Computed values

| Formula | Symmetry | Functional | Remark | AuO–AgO mixing energy (C2/c endmembers as reference) [meV/atom] |
|---|---|---|---|---|
| silver gold oxide Ag$_{5}$Au$_{3}$O$_{8}$ | No. 2 | SOGGA11 | doubtful: it includes the strain energy of another functional's geometry | 1.431 |